Formula & Symmetry & System & Theory & Isomer shift against NpAl2 (Np) [mm/s] \\
\hline
monoclinic Ba$_2$CeNpS$_6$ & P2$_1$/c, no. 14 & 237Np Mössbauer spectroscopy & r2SCAN+rVV10 & -6 \\